[rev-vdW-DF2//r²SCAN+rVV10] bare NiSi(010), in the setting Pnma, whose b is the shortest axis, full inhibitor layer of aniline (bound by aniline → C6H6N* + H*), 1.13 nm² cell, 2.7 molecules per nm² (remark: r2SCAN+rVV10 missed its lab check on layers' densities and losses; the slab has a lower form): mean reaction energy, ΔE_rxn, per molecule = -1.45 eV, reaction energy for reinstating the most weakly bound molecule in the layer = -1.07 eV